Simulation summary

intermetallic YFe2Al2 (space group I4/mmm, #139) | DFT-PBEsol | magnetic moment per atom: 0.25 μ_B/atom
intermetallic BaCa2Sn (space group Cmcm, #63) | DFT-HSE06 | lowest optical phonon frequency at Γ (imaginary shown as negative): 50.04 cm^-1
intermetallic LiTiIrSn (space group F-43m, #216) | RPA@r²SCAN (remark: doubtful: it includes the strain energy of another functional's geometry) | heat of formation: -0.74 eV per atom
CuZn5O6 (copper zinc oxide) (space group P3m1, #156) | PBEsol+D3 | average DOS within approximately ±0.4 eV of the Fermi level: 0.286 states/eV per atom | spin polarization near E_F: -22.57 % | maximum site-projected spin moment: 0.297 μ_B
Cr3Te4 (chromium telluride) (space group R-3, #148) | PET-OMat-S (machine-learned potential) | elastic stiffness constant C44: 24.77 GPa | VRH Poisson's ratio: 0.308 | longitudinal sound velocity v_l (polycrystalline): 3.020 km s⁻¹ | v_t (polycrystal): 1.589 km s⁻¹ | θ_D from the mean sound velocity: 186.4 K
Sr3Fe2O4Cl2 (space group I4/mmm, #139) | BEEF-vdW | magnetic moment per atom: 0.62 μ_B/atom
intermetallic FeGa2Al6 (space group P-62m, #189) | mBEEF | magnetic moment per atom: 0.05 μ_B/atom
W2Re3S6Se4 (space group Cm, #8) | rev-vdW-DF2 | average DOS within approximately ±0.4 eV of the Fermi level: 0.352 states/eV per atom
intermetallic TiNiAl6 (space group C2/m, #12), ordered C2/m structure with 50% unlike-atom pairs | HSE12s | average DOS within approximately ±0.4 eV of the Fermi level: 0.303 states/eV per atom
intermetallic TaCoCu4 (space group F-43m, #216) | DFT-HSE06 | V/N: 12.3 Å³/atom
KNaLiAu3P2 (space group R3m) | DFT-r2SCAN | heat of formation: -0.50 eV per atom
intermetallic Sr6ZnAl (space group Pmmm, #47) | EV93 | average DOS within approximately ±0.4 eV of the Fermi level: 0.977 states/eV per atom
Ti3Pt (space group Pm-3n), +2.25% shear strain between [110] and [001] | DFT-r2SCAN | mean nearest-neighbor separation: 2.581 Å | shortest Ti–neighbor distance in the first coordination shell: 2.513 Å | largest Ti–ligand distance in the first coordination shell: 3.103 Å
intermetallic Pd5AuCu8 (space group Amm2, #38), at 10 gigapascals | DFT-r2SCAN | largest Cu–ligand distance in the first coordination shell: 2.809 Å | volume change: -5.000 %
intermetallic Fe2Co3PdNi2 (space group Cmmm, #65) | MS0 | average DOS within approximately ±0.2 eV of the Fermi level: 0.391 states/eV per atom | spin polarization near E_F: -30.88 % | maximum site-projected spin moment: 2.990 μ_B
PdB (palladium boride) (space group I41/amd, #141), lattice fixed to that of CoB | DFT-r2SCAN | elastic stiffness constant C33: 1212 GPa | elastic stiffness constant C44: 208.3 GPa | VRH Poisson's ratio: 0.393 | longitudinal sound velocity v_l (polycrystalline): 9.176 km s⁻¹ | v_t (polycrystal): 3.853 km s⁻¹ | θ_D from the mean sound velocity: 658.7 K